We ran rev-vdW-DF2 on a two-dimensional structure of GeSb$_{2}$S$_{4}$ and found that its ΔH$_{f}$ is -0.29 eV/atom.
We ran MACE-MPA-0 (machine-learned potential) on ordered Hf$_{0.5}$Zr$_{0.5}$Ge$_{0.5}$Si$_{0.5}$O$_{4}$ [No. 3] (2 + 2 superlattice) and found that its ΔH$_{f}$ is -2.98 eV/atom.